{"compound": "Zn2Ru2YB", "space_group": "P4/mmm", "method": "r²SCAN", "DOS at EF [per eV per atom]": 0.45}
{"compound": "MoV4Hf", "space_group": "F-43m", "method": "r²SCAN", "DOS at EF [per eV per atom]": 1.67}